crystal & symmetry & theory & result \\
\hline
rhombohedral Al$_{3}$FeY$_{2}$ & R$\bar{3}$m & r2SCAN & average volume per atom 19.4 Å^3/atom \\
tetragonal La$_{2}$BaS$_{4}$ & I$\bar{4}$2d & G0W0 with spin-orbit coupling & theoretical band-gap energy 3.50 eV \\